Simulation summary

| Crystal | Symmetry | System | Theory | Result |
|---|---|---|---|---|
| HgSnBr6 | - | free-standing 2D crystal | DFT (r2SCAN) | computed energy band gap 2.25 eV |
| NbCr2CN2 | #156 | - | SevenNet-0 (machine-learned potential) | minimum optical phonon frequency ω_min at the Γ point (imaginary modes negative) 10.49 cm-1 |